Compound, Symmetry, Method, Remark, Result
ZnRuPd6, P4/mmm, r2SCAN, "doubtful: the run may have ended in a false, metastable or unconverged electronic or spin state", density of states within about 0.2 eV of the Fermi level 1.176 states/eV per atom; largest spin moment on one atom 0.000 μB
FeMnS3, P21/m, AM05, -, density of states within about 0.2 eV of the Fermi level 0.772 states/eV per atom; spin polarisation near the Fermi level -35.25 %; largest spin moment on one atom 2.277 μB